Task: estimate the HISS result for an O vacancy holding one H in amorphous InGaZnO4 of low density (5.53 g/cm³) (remark: a learned potential made the glass; not checked against measurements; some of its traps are shallow in r2SCAN, and may ionise in a larger cell).
Answer: SD of the (+1/-1) CTL over sites 0.31 eV and std. dev. of ε(+1/-1) across sites, each charge state taken after any hop to lower energy 0.29 eV

Q: What does DD-PBE0 give for H_i defect in amorphous In-Ga-Zn oxide, cation ratio In:Ga:Zn = 3:2:1 (remark: a learned potential made the glass; not checked against measurements; some of its traps are shallow in r2SCAN, and may ionise in a larger cell)?
A: The SD of the (+1/-1) CTL over sites is 0.21 eV and the std. dev. of ε(+1/-1) across sites, each charge state taken after any hop to lower energy is 0.19 eV.

Q: What does HSE06 (relaxed in HSE06) give for an O vacancy in amorphous In-Ga-Zn oxide (In:Ga:Zn = 1:2:1) (remark: a learned potential made the glass; not checked against measurements; the RPA puts such levels lower in energy)?
A: The SD of the (+2/0) CTL over sites is 0.36 eV, the std. dev. of ε(+2/0) across sites, each charge state taken after any hop to lower energy is 0.36 eV and the standard deviation among sites of the +2/0 charge transition level, both charge states confined to one site is 0.33 eV.

Task: estimate the HISS result for interstitial hydrogen in amorphous gallium zinc oxide (Ga:Zn = 1:5) (remark: a learned potential made the glass; not checked against measurements; some of its traps are shallow in r2SCAN, and may ionise in a larger cell).
Answer: SD of the (+1/-1) CTL over sites 0.22 eV and std. dev. of ε(+1/-1) across sites, each charge state taken after any hop to lower energy 0.23 eV

Q: What does HSE give for N on O's site in amorphous In-Zn oxide (In:Zn = 1:5) (remark: a learned potential made the glass; not checked against measurements, and a related check on crystals missed)?
A: The SD of the (+1/-1) CTL over sites is 0.20 eV and the site-to-site standard deviation of the charge transition level ε(+1/-1) relative to the VBM is 0.22 eV.

Q: What does r²SCAN give for N-doped amorphous In-Zn-O (one N_O, In:Zn = 5:1) (remark: a learned potential made the glass; not checked against measurements, and a related check on crystals missed)?
A: The SD of the (+1/-1) CTL over sites is 0.29 eV and the site-to-site standard deviation of the charge transition level ε(+1/-1) relative to the VBM is 0.37 eV.

Task: estimate the r²SCAN result for F on O's site in amorphous In-Ga-Zn oxide (In:Ga:Zn = 3:1:1) (remark: a learned potential made the glass; not checked against measurements; some sites trap no further electrons; some of its traps are shallow in r2SCAN, and may ionise in a larger cell).
Answer: SD of the (+1/-1) CTL over sites 0.30 eV

Q: What does HSE06 (relaxed in HSE06) give for a doubly H-occupied O vacancy in amorphous indium gallium zinc oxide (In:Ga:Zn = 10:1:1) (remark: a learned potential made the glass; not checked against measurements; the RPA puts such levels lower in energy)?
A: The SD of the (+2/0) CTL over sites is 0.18 eV and the std. dev. of ε(+2/0) across sites, each charge state taken after any hop to lower energy is 0.26 eV.

Task: estimate the HISS result for a doubly H-occupied O vacancy in amorphous indium gallium zinc oxide (In:Ga:Zn = 2:3:1) (remark: a learned potential made the glass; not checked against measurements).
Answer: SD of the (+2/0) CTL over sites 0.19 eV and std. dev. of ε(+2/0) across sites, each charge state taken after any hop to lower energy 0.21 eV

Q: What does HSE give for N on O's site in amorphous Ga2O3 (remark: a learned potential made the glass; not checked against measurements, and a related check on crystals missed)?
A: The SD of the (+1/-1) CTL over sites is 0.25 eV and the site-to-site standard deviation of the charge transition level ε(+1/-1) relative to the VBM is 0.28 eV.

Q: What does HSE give for H_i defect in amorphous In-Ga-Zn oxide, cation ratio In:Ga:Zn = 4:2:3 (remark: a learned potential made the glass; not checked against measurements; the RPA puts such levels lower in energy; some of its traps are shallow in r2SCAN, and may ionise in a larger cell)?
A: The SD of the (+1/-1) CTL over sites is 0.22 eV and the std. dev. of ε(+1/-1) across sites, each charge state taken after any hop to lower energy is 0.21 eV.

Q: What does HISS give for an O vacancy holding one H in amorphous In2O3 (remark: a learned potential made the glass; not checked against measurements; only 7 of 21 sites gave a value; leaves out sites that trap nothing; some of its traps are shallow in r2SCAN, and may ionise in a larger cell)?
A: The SD of the (+1/-1) CTL over sites is 0.17 eV and the std. dev. of ε(+1/-1) across sites, each charge state taken after any hop to lower energy is 0.16 eV.

Task: estimate the DD-PBE0 result for oxygen vacancy in amorphous mixed In–Ga oxide, metal ratio In:Ga = 1:5 (remark: a learned potential made the glass; not checked against measurements).
Answer: SD of the (+2/0) CTL over sites 0.42 eV, std. dev. of ε(+2/0) across sites, each charge state taken after any hop to lower energy 0.29 eV and standard deviation among sites of the +2/0 charge transition level, both charge states confined to one site 0.46 eV

Task: estimate the HSE06 (relaxed in HSE06) result for F-doped amorphous In-Zn-O (one F_O, In:Zn = 2:1) (remark: a learned potential made the glass; not checked against measurements; only 8 of 16 sites gave a value; some sites trap no further electrons; some of its traps are shallow in r2SCAN, and may ionise in a larger cell).
Answer: SD of the (+1/-1) CTL over sites 0.32 eV

Task: estimate the HSE06 (relaxed in HSE06) result for Cl on O's site in amorphous In-Ga oxide (In:Ga = 3:1) (remark: a learned potential made the glass; not checked against measurements; some sites trap no further electrons; some of its traps are shallow in r2SCAN, and may ionise in a larger cell).
Answer: SD of the (+1/-1) CTL over sites 0.41 eV

Task: estimate the HSE06 (relaxed in HSE06) result for an O vacancy in amorphous Ga-Zn oxide (Ga:Zn = 5:1) (remark: a learned potential made the glass; not checked against measurements; the RPA puts such levels lower in energy).
Answer: SD of the (+2/0) CTL over sites 0.30 eV, std. dev. of ε(+2/0) across sites, each charge state taken after any hop to lower energy 0.31 eV and standard deviation among sites of the +2/0 charge transition level, both charge states confined to one site 0.29 eV